Computed values

With DFT (r2SCAN), we obtain for Mg$_{3}$Rh$_{3}$Ga$_{2}$B (magnesium rhodium gallium boride) (P$\bar{6}$2m) an electrons per atom (filled shells, Rh 4d) of 8.5, a band centre from the Fermi level (filled shells, Rh 4d) of -2.74 eV, an electrons per atom (filled shells, Ga 4s) of 1.4, a band centre from the Fermi level (filled shells, Ga 4s) of -6.94 eV, an electrons per atom (filled shells, Ga 4p) of 2.8 and a band centre from the Fermi level (filled shells, Ga 4p) of -3.23 eV.

With r²SCAN+U, we obtain for LaBi$_{4}$Fe$_{5}$O$_{15}$ (lanthanum bismuth iron oxide) (P1) a hole mass (at 4° from a) of 2.5 m_e, a hole mass (at 29° from [011]) of 6.3 m_e and a hole mass (at 38° from [01−1]) of 10 m_e.

Calculations on SrAu5Si2Bi (P4/mmm) with DFT (r2SCAN) yield a formation energy of -0.2 eV per atom.

With r²SCAN+rVV10 shifted to the HSE06 gap, we obtain for GeIr$_{2}$Se$_{5}$ (P2/m) a theoretical onset above band gap of 0.26 eV, an onset of direct absorption at 10 per μm of 2.27 eV, a direct absorption at 589 nm of 7.2 per μm and an efficiency of an ideal solar cell 0.5 μm thick by direct absorption of 23.8 %.